DFT results

gaseous (tert-butylimido)tris(diethylamido)tantalum (Ta(NtBu)(NEt2)3), N atom (bonded to 2 C and Ta; one of 3 alike), molecule in vacuo | r²SCAN+rVV10 | d(N–C): 1.46 Å | d(N–Ta): 2.00 Å
the reaction CH2C(CH2)NC(CH3)NC(CH2)CH2* → CH2C(CH)NC(CH3)NC(CH2)CH2* + H* on Ni-terminated δ-Ni2Si(100) (axes b < a < c) | RPBE//rev-vdW-DF2 (remark: not checked against measurements) | ΔE$_{rxn}$ (species adsorbed separately): 0.64 eV
CHC* adlayer on Mo–Si-terminated tetragonal MoSi$_2$(110), 1.25 nm² surface supercell | r²SCAN+rVV10//rev-vdW-DF2 (remark: not checked against measurements) | average formation energy per adsorbate at a coverage of 0.8 nm⁻², relative to gas-phase CH$_4$ and H$_2$: 2.93 eV | average formation energy per adsorbate at a coverage of 3.2 nm⁻², relative to gas-phase CH$_4$ and H$_2$: 3.22 eV
Cl atom transfer from adsorbed Al(CH$_3$)$_2$ClI to the Al-terminated Al$_3$Ta(110) surface, leaving Al(CH$_3$)$_2$I* | RPBE//rev-vdW-DF2 (remark: an earlier saddle may be higher) | E$_a$ from the adsorbed reactant: 0.72 eV
gas-phase ion-pair formation e⁻ + AlH2(OEt) → AlH(OEt)⁺ + H⁻ + e⁻ | PBE0-D3(BJ)//ωB97X-D3(BJ) (remark: not checked against measurements) | thermochemical reaction threshold ΔE(0 K): 9.65 eV
InGaZnO$_4$ (amorphous, low density, 4.75 g/cm³), O atom (bonded to 2 In, 1 Ga and 1 Zn at 1.85 to 2.26 Å), quenched, defect-free, sample ID 8 | r²SCAN with semicore states (remark: such values missed their lab check; a learned potential made the glass) | nuclear quadrupole coupling constant C_Q of ¹⁷O: 3.51 MHz
Si–N bond cleavage by aqueous OH⁻ in the silicon nitride cluster model Si(NH$_2$)$_2$F-NHSiH$_3$, 1 further explicit water, etchant at 1 mol/L, associative path | r²SCAN-D4/SMD//B3LYP-D4 (remark: this method missed its lab check; the change with temperature is unreliable; with so few waters the separated reactants lie too high, so the etchant seems too reactive; ωB97M-V's Si-N barriers are far below those from measured etch rates) | lg(k/s⁻¹) per bond from Eyring theory at 80 °C and c(etchant) = 1 mol/L: 6.3
dissociation of adsorbed SiH$_2$N(CH$_3$)$_2$ into adsorbed N(CH$_3$)$_2$ and SiH$_2$ on the Si-terminated TaSi$_2$(10$\bar{1}$2) surface | r²SCAN+rVV10//rev-vdW-DF2 (remark: the same calculation in rev-vdW-DF2 missed its lab check; the barrier may be too low, as DFT didn't follow the whole path) | E$_a$ from the adsorbed reactant: 0.58 eV